First-principles data

* VPtS3Se (space group Pm): r²SCAN+rVV10 cell volume per atom 19.2 Å³/atom